Simulation summary

| crystal | symmetry | case | method | remark | result |
|---|---|---|---|---|---|
| gold indium oxide (AuInO2) | R-3m | - | r2SCAN | without LO-TO splitting | maximum zone-center phonon frequency (no LO-TO splitting) 644 cm-1 |
| Hg2Zn3Te5 | I-4m2 | +1.5% biaxial strain in the (001) plane | PBEsol | - | strain-induced change in total energy 1.990 meV per atom; average in-plane stress (tensile positive) 0.768 GPa |
| intermetallic FeCo2PdNi4 | P-4m2 | - | LDA | - | mean density of states in a window of roughly ±0.2 eV centred on E_F 1.173 states/eV per atom; spin polarization around the Fermi energy -65.35 %; maximum spin magnetic moment on a single atom 2.561 Bohr magnetons |
| magnesium sesquicarbide (Mg2C3) | Pnnm | (001) plane strained biaxially by -1% | rSCAN | - | computed minimum vertical band gap 3.145 eV |
| manganese cobalt niobium silicide (MnCoNbSi2) | I-4m2 | - | PBEsol | not the ground state | magnetic moment 0.47 μ_B/atom |
| lanthanum bismuthide (LaBi) | P4/mmm | - | SCAN | doubtful | mean Fermi velocity ⟨v_F⟩ 3.737 10⁵ m/s |
| titanium tin selenide (Ti2SnSe6) | P-31m | [11-20]–[1-100] shear strain: +1.2% | r2SCAN+D3(BJ) | - | mean density of states in a window of roughly ±0.2 eV centred on E_F 0.210 states/eV per atom; strain-induced change in total energy 0.351 meV per atom; shear stress 0.397 GPa |
| intermetallic TaMnPd6 | P4/mmm | pressurized to 10 GPa | HSE06 | - | magnetic moment 0.59 μ_B/atom |
| As1 Ga6 P5 | C222 | -0.8% strain applied along the [010] axis | LDA | - | computed band gap 1.31 eV |
| GaIn5As3Sb3 | Pmm2 | +1.2% uniaxial strain along [100] | r2SCAN | - | strain-induced change in total energy 0.981 meV per atom; axial stress under uniaxial loading (tensile positive) 0.848 GPa |
| hexagonal ditungsten trinitride | - | +3.6% strain applied along the [0001] axis | r2SCAN+D3(BJ)-ATM | - | mean density of states in a window of roughly ±0.2 eV centred on E_F 0.357 states/eV per atom; strain-induced change in total energy 2.775 meV per atom; axial stress under uniaxial loading (tensile positive) 1.814 GPa |
| FeZn2InN | P4/mmm | - | PET-OMat-S (machine-learned potential) | not the ground state; without LO-TO splitting | maximum zone-center phonon frequency (no LO-TO splitting) 669 cm-1 |
| Ta3Cu5 | P4/mmm | +2.4% biaxial strain in the (001) plane | r2SCAN | - | out-of-plane strain normal to (001) -3.997 % |
| intermetallic TiPt7 | P-6m2 | - | MS-B86bl | - | E_form -0.42 eV per atom |
| scandium vanadium antimonide (ScVSb) | I4/mmm | - | PBEsol | - | mean density of states in a window of roughly ±0.2 eV centred on E_F 0.785 states/eV per atom; shear modulus (VRH average) 56.20 GPa; E_Hill 144.4 GPa; C11 151.9 GPa; C12 88.76 GPa; C13 81.84 GPa |
| Br7 Ga1 Se1 | Pc | - | HSE06+D3(BJ) | - | computed minimum vertical band gap 3.193 eV |